amorphous InGaZnO4 (cooled at 3 K/ps), O atom (bonded to 1 In and 3 Ga; to 1 In and 2 Ga without the defect; 2.88 Å from the defect) at interstitial H (charge -1; as a hydroxyl; nearest metals In at 2.3 Å, Ga at 2.5 Å, In at 2.5 Å, Ga at 2.8 Å and Zn at 3.0 Å) by r2SCAN (remark: not checked against measurements; a learned potential made the glass; metals trap two of the electrons, and in HSE06 such forms are almost never as stable as charge +1; without the cell's charged background, about 0.2 eV higher per unit of positive charge; with the core hole its sign may differ) => O 1s binding energy shift in the initial-state approximation, relative to the O mean in the pristine film 0.26 eV, O 1s binding energy shift in the initial-state approximation, relative to the same atom without the defect 0.00 eV